Calculations on the ligand transfer F* + BCl3 → Cl* + BFCl2, which hands Cl to a top Hf atom (originally bonded to 6 F; already with 1 Cl in place of as many F) on HfF4(100) (1.52 nm² cell) with HSE06-D3(BJ)//r2SCAN+rVV10 (remark: not checked against measurements) yield an energy of the most stable bound state found, relative to the separated reactants of -0.87 eV and a reaction energy from the strongest-bound state located to the separated products of 0.81 eV.